DFT results

clean β2(2×4) reconstruction of InAs(001), reaction H2O(g) → OH* + H* (dissociative adsorption) at the two atoms of one dimer (bare As and bare As), topmost dimer, cell area 2.96 nm²
functional: HSE06-D3(BJ)//r²SCAN+rVV10
remark: not checked against measurements; the adsorbed state is at another site
adsorption energy before reaction (negative if bound): -0.77 eV

bare α-quartz SiO2(0001), closed by siloxane bridges, reaction N2H4 → NHNH2* + H* (dissociative adsorption), 1.44 nm² cell
functional: rev-vdW-DF2//r²SCAN+rVV10
remark: not checked against measurements
reactant adsorption energy (negative if bound): -0.37 eV
ΔE from the isolated reactants to the product at the lowest-energy site found: -0.30 eV

Ge(111) with one H atom bonded to every first-layer Ge atom, reaction Ge-H* + TiCl4 → Ge-TiCl3* + HCl (ligand exchange on a hydrogen-ended surface), surface cell area 1.25 nm²
functional: rev-vdW-DF2//r²SCAN+rVV10
remark: not checked against measurements
adsorption energy before reaction (negative if bound): -0.29 eV
net reaction energy including product desorption, from separated reactants to separated products: 0.82 eV
reaction energy to the adsorbed product state, referenced to the separated reactants, before desorption: 0.65 eV
desorption energy of the gaseous product: 0.16 eV

diamond(100)-(2×1), with one F on each dimer atom, etch step (*C)2(*CF)CF + HF(g) → (*C)2CF2 + *CHF (HF breaking the C-C dimer bond), 1.01 nm² cell
functional: rev-vdW-DF2//r²SCAN+rVV10
remark: not checked against measurements
reactant adsorption energy (negative if bound): -0.08 eV
ΔE_rxn from isolated reactants to product: 5.61 eV

4H-SiC(0001) terminated by OH at full coverage, one per top Si atom, reaction O-H* + Ti(NMe2)4 → O-Ti(NMe2)3* + HNMe2 (first ligand exchange), surface cell area 0.98 nm²
functional: ωB97M-V//r²SCAN+rVV10
remark: not checked against measurements; on the hexagonally stacked one of this polytype's two terraces
adsorption energy before reaction (negative if bound): -0.82 eV
net reaction energy including product desorption, from separated reactants to separated products: -1.13 eV
reaction energy to the adsorbed product state, referenced to the separated reactants, before desorption: -0.84 eV

β-ZrF4(100) with one added ZrF4 unit, ligand transfer F* + Sn(acac)2 → acac* + SnF(acac), which hands acac to the added Zr atom (originally bonded to 6 F), 1.54 nm² cell
functional: RPBE//r²SCAN+rVV10
remark: not checked against measurements; crowded by its periodic images
adsorption energy before reaction (negative if bound): -0.36 eV

bare hexagonal La2O3(0001), etch step SF4(g) → F (on 3 La) + SF3 (on 2 La and 1 O), with the surface's La-O formed (SF4 breaking its S-F bond), 1.20 nm² supercell
functional: HSE06-D3(BJ)//r²SCAN+rVV10
remark: not checked against measurements; the adsorbed state is a chemically bound adduct; the path starts from an adduct
reactant adsorption energy (negative if bound): -1.44 eV

NH2/NH-terminated β-Si3N4(0001) (6.0 and 6.0 nm⁻², respectively), reaction N-H* + Al(OiPr)3 → N-Al(OiPr)2* + iPrOH (first ligand exchange), 1.50 nm² surface cell
functional: r²SCAN+rVV10
remark: not checked against measurements
reactant adsorption energy (negative if bound): -2.38 eV
reaction energy after byproduct desorption, relative to the separated reactants: -0.03 eV
reaction energy at the best site found, after byproduct desorption and relative to the separated reactants: -1.23 eV
ΔE_rxn from separated reactants to products still adsorbed on the surface: -1.60 eV
desorption energy of the gas-phase product: 1.58 eV